Simulation summary

HSE06 predicts that Pt4CoNi3Ga4 (P-1) (remark: doubtful: it includes the strain energy of another functional's geometry) has an energy of mixing from PtNiGa and PtCoGa in the C2/m structure of -44.10 meV/atom.